- CrFeKS3 in P21/m: r2SCAN calculated width of the forbidden gap in the insulating spin sub-band 1.57 eV
- ScRhIrZn in F-43m: r2SCAN calculated E_gap with SO coupling 0.00 eV
- As2Ba3P2Zn2 in C2/m: r²SCAN+rVV10 V/N 26.6 Å^3/atom
- La3IrAu2 in C2/m: r2SCAN La 5d orbital occupancy per atom 2.1, lanthanum 5d band centre (filled states only, Fermi level at zero) -2.59 eV, La 4f orbital occupancy per atom 0.2, lanthanum 4f band centre (filled states only, Fermi level at zero) -2.36 eV, Ir 5d orbital occupancy per atom 8.0, iridium 5d band centre (filled states only, Fermi level at zero) -2.70 eV
- Ir3Nb2Ti in Cmmm: r2SCAN titanium 3d density of states at the Fermi energy per eV per titanium atom 1.43, niobium 4d density of states at the Fermi energy per eV per niobium atom 0.90, iridium 5d density of states at the Fermi energy per eV per iridium atom 0.40
- C3MoSc2W in Cm: r2SCAN imaginary part of the interband dielectric function at 3 eV 12, imaginary part of the interband dielectric function at 5 eV 9.4
- ordered Na2AgSb0.5P0.5 in Amm2: r2SCAN average net Bader charge per Na atom 0.82 e, average net Bader charge per Ag atom -0.31 e, average net Bader charge per Sb atom -1.30 e, average net Bader charge per P atom -1.33 e
- At2HNp in R3m: r²SCAN+rVV10 calculated E_gap 1.58 eV